Simulation summary

gold trisulfide (Au2S3) (Fdd2, orthorhombic), (010) slab, 3.5 Å thin film | PBEsol | surface energy 0.3 J/m2
SnGeSeTe (R3m), (11-20) surface, 6.3 Å film | MACE-MPA-0 (machine-learned potential) | surface energy 0.3 J/m2
ScTlSe2 (R-3m, rhombohedral), (11-20) slab, 5.8 Å thin film | PET-OMAD-S (machine-learned potential) | surface energy 0.7 J/m2
rock-salt rubidium chloride (Fm-3m, cubic), (001) slab, 13.1 Å thin film | LDA (remark: doubtful: it includes the strain energy of another functional's geometry) | surface energy 0.2 J/m2
Hg3SeTe2 (P3m1, trigonal), (11-20) slab, 6.8 Å thin film | PBEsol | surface energy 0.2 J/m2
HfWC (P3m1, trigonal), (11-20) slab, 7.8 Å thin film | PBE | surface energy 2.9 J/m2
Mg3NiC4 (Immm), (010) surface, 6.5 Å film | PBE (remark: doubtful: it includes the strain energy of another functional's geometry) | surface energy 1.0 J/m2
ordered Ta0.5Nb0.5B (Amm2, orthorhombic), (010) slab, 9.8 Å thin film | SevenNet-l3i5 (machine-learned potential) | surface energy 3.5 J/m2
PtCuAl4 (P4/mmm, tetragonal), (101) slab, 10.1 Å thin film | LDA (remark: doubtful: it includes the strain energy of another functional's geometry) | surface energy 1.4 J/m2
RuNiAl2 (P4/mmm, tetragonal), (110) slab, 8.4 Å thin film | r²SCAN | surface energy 2.1 J/m2
CdHgSTe (R3m, rhombohedral), (11-20) slab, 6.6 Å thin film | PET-OMat-S (machine-learned potential) | surface energy 0.2 J/m2
Li2GeWO6 (R-3, rhombohedral), (11-20) slab, 10.1 Å thin film | LDA (remark: doubtful: it includes the strain energy of another functional's geometry) | surface energy 1.5 J/m2
Rb2ClBr (P4/mmm), (110) surface, 8.7 Å film | r²SCAN (remark: doubtful: it includes the strain energy of another functional's geometry) | surface energy 0.2 J/m2
B2 IrGa, (110) slab, 10.8 Å thin film | PET-OMat-S (machine-learned potential) | surface energy 1.1 J/m2
LiHg3 (P63/mmc, hexagonal), (0001) slab, 4.8 Å thin film | r²SCAN | surface energy 0.4 J/m2
Al3B2P2As3 (R3m, rhombohedral), (11-20) slab, 3.7 Å thin film | MACE-MPA-0 (machine-learned potential) | surface energy 0.5 J/m2
TaMo3N4 (C2/m, monoclinic), (010) slab, 5.7 Å thin film | PET-OMat-S (machine-learned potential) | surface energy 2.0 J/m2
RuNiSi2 (P21, monoclinic), (100) slab, 9.1 Å thin film | WC (remark: doubtful: it includes the strain energy of another functional's geometry) | surface energy 2.7 J/m2
D022 VNi3, (100) slab, 8.7 Å thin film | PBEsol | surface energy 3.0 J/m2
InAlSb2 (Cm), (010) surface, 11.5 Å film | PBE | surface energy 0.2 J/m2
orthorhombic zinc monoantimonide, (010) slab, 3.9 Å thin film | PBE | surface energy 0.3 J/m2
indium monoiodide (InI) (Cmcm, orthorhombic), (010) slab, 12.5 Å thin film | MACE-MPA-0 (machine-learned potential) | surface energy 0.0 J/m2
tungsten digermanide (WGe2) (I4/mmm, tetragonal), (001) slab, 4.1 Å thin film | PBEsol | surface energy 1.7 J/m2
Ni2Cu3 (C2/m, monoclinic), (001) slab, 8.0 Å thin film | r²SCAN (remark: doubtful: it includes the strain energy of another functional's geometry) | surface energy 2.5 J/m2
rock-salt lead monoselenide, (110) slab, 15.4 Å thin film | SCAN (remark: doubtful: it includes the strain energy of another functional's geometry) | surface energy 0.5 J/m2
CdMnS2 (R3m), (11-20) surface, 6.1 Å film | PBEsol (remark: not the ground state; doubtful: it includes the strain energy of another functional's geometry) | surface energy 0.5 J/m2
NiCuAl (Imm2), (100) surface, 6.8 Å film | PBE | surface energy 1.8 J/m2
antifluorite dirubidium selenide (Fm-3m, cubic), (111) slab, 4.6 Å thin film | MACE-MPA-0 (machine-learned potential) | surface energy 0.1 J/m2
GaAlN2 (Pmn21), (100) surface, 4.7 Å film | PET-OMat-S (machine-learned potential) | surface energy 2.0 J/m2
B2 CoFe (Pm-3m), (110) surface, 11.9 Å film | PBE (remark: doubtful: it includes the strain energy of another functional's geometry) | surface energy 2.3 J/m2
CoNiSi4 (C2/m, monoclinic), (001) slab, 12.9 Å thin film | PET-OMat-S (machine-learned potential) | surface energy 1.6 J/m2
hexagonal lanthanum sesquioxide (P-3m1, trigonal), (001) slab, 18.1 Å thin film | SevenNet-l3i5 (machine-learned potential) | surface energy 0.6 J/m2